clean surface of Al2O3 in the amorphous phase, Cl atom (in Cl2Si; bonded to Si; one of 2 alike) of reacted SiCl4 (split into Cl2Si (on O) and 2 × Cl (on Al)), adsorbate coverage of 0.90 per nm² | PBEsol ΔSCF on r²SCAN+rVV10 geometries (remark: its lab check passed, but had no case like this; one small patch, and a learned potential made the glass; other products may be lower) | Cl 2p3/2 BE (vs. E_vac of the adsorbate-free surface, one-point calibration to experiment) 206.45 eV
bare Si(100) in the p(2×2) buckled-dimer reconstruction, Cl atom (bonded to Si of the surface; one of 2 alike) of reacted SnCl4 (split into Cl2Sn (on Si) and 2 × Cl (on Si)), adsorbate coverage of 0.85 per nm² | PBEsol ΔSCF on r²SCAN+rVV10 geometries (remark: its lab check passed, but had no case like this; other products may be lower) | Cl 2p3/2 BE (vs. E_vac of the adsorbate-free surface, one-point calibration to experiment) 204.06 eV